Computed values

YZnIn2 (space group P4/mmm), neutral Zn-on-In antisite defect (Zn_In), 32-atom simulation cell by hybrid DFT (HSE06) → density of states within about 0.4 eV of the Fermi level 0.323 states/eV per atom
Fe8Zn (space group I4/mmm), neutral vacancy on the Fe sublattice (V_Fe) (14-fold site), 27-atom simulation cell by HISS → density of states within about 0.4 eV of the Fermi level 0.282 states/eV per atom, spin polarisation near the Fermi level -36.50 %, net spin moment of the cell 64.62 μB, largest spin moment on one atom 3.102 μB
Pt2PdAl (space group Fmmm), neutral Pd-on-Pt antisite (12-fold site), 32-atom cell by MVS → density of states within about 0.4 eV of the Fermi level 0.514 states/eV per atom
ScNi2In (space group Fm-3m), Hf substituting for Sc, 1 in 8 by HISS → density of states within about 0.4 eV of the Fermi level 0.421 states/eV per atom
Cd4MgSTe2Se2 (space group C2/m) by DFT (r2SCAN) (remark: doubtful: the average over energy may be far from the value at the Fermi level itself, and can even change the other way) → density of states within about 0.4 eV of the Fermi level 0.214 states/eV per atom
TiMoSe2Te2 (space group P3m1), substitutional S impurity at the Se site (S_Se) (site 4 of 4), site fraction 1/12 by rev-vdW-DF2 → density of states within about 0.4 eV of the Fermi level 0.504 states/eV per atom
YAuAl (space group Pnma) by r2SCAN+rVV10 → density of states within about 0.4 eV of the Fermi level 0.465 states/eV per atom
ruthenium diboride (space group Pmmn), substitutional W impurity at the Ru site (W_Ru), site fraction 1/8 by r2SCAN+D3(BJ) → density of states within about 0.4 eV of the Fermi level 0.188 states/eV per atom